Calculated properties

RbAgSb₂S₄ in C2 by MACE-MPA-0 (machine-learned potential) (remark: without LO-TO splitting) => highest phonon wavenumber at q = 0 (without LO–TO splitting) 333 cm-1
BaMnGe (barium manganese germanide) in P4/nmm, at 1 GPa by SevenNet-l3i5 (machine-learned potential) (remark: doubtful: it relaxed to a cell whose proportions differ from the given one's by over 8%; without LO-TO splitting) => highest phonon wavenumber at q = 0 (without LO–TO splitting) 241 cm-1
Sn₂Ge₄SiC in Fmm2, +1.6% uniaxial strain along [001] by DFT-r2SCAN (remark: without LO-TO splitting) => highest phonon wavenumber at q = 0 (without LO–TO splitting) 546 cm-1
chalcopyrite-type CuPN₂, +2.4% uniaxial strain along [001] by DFT-PBEsol (remark: without LO-TO splitting) => highest phonon wavenumber at q = 0 (without LO–TO splitting) 963 cm-1
Ba₃As₂P₄N₈O₆ in P1̄, -2.4% uniaxial strain along [001] by DFT-PBEsol (remark: without LO-TO splitting) => highest phonon wavenumber at q = 0 (without LO–TO splitting) 1150 cm-1
intermetallic LaCuAl₆ in P4/mmm by PET-MAD-S 1.6 (machine-learned potential) (remark: without LO-TO splitting) => highest phonon wavenumber at q = 0 (without LO–TO splitting) 423 cm-1
NiIn2 in Fm-3m by DFT-PBEsol (remark: without LO-TO splitting) => highest phonon wavenumber at q = 0 (without LO–TO splitting) 182 cm-1
ordered In₀.₇₅Al₀.₂₅As in R3m by DFT-r2SCAN (remark: without LO-TO splitting) => highest phonon wavenumber at q = 0 (without LO–TO splitting) 358 cm-1
MgCdSSe in P3m1 by DFT-r2SCAN (remark: without LO-TO splitting) => highest phonon wavenumber at q = 0 (without LO–TO splitting) 308 cm-1
CaPdAl6 in P4/mmm by HISS (remark: without LO-TO splitting) => highest phonon wavenumber at q = 0 (without LO–TO splitting) 413 cm-1
Sr₃Ti₂PbO₉ (strontium titanium lead oxide) in P3̄m1 by CAM-B3LYP (remark: without LO-TO splitting) => highest phonon wavenumber at q = 0 (without LO–TO splitting) 844 cm-1
FeNi₄Ge₃ (iron nickel germanide) in P4/mmm by DFT-PBEsol (remark: without LO-TO splitting) => highest phonon wavenumber at q = 0 (without LO–TO splitting) 253 cm-1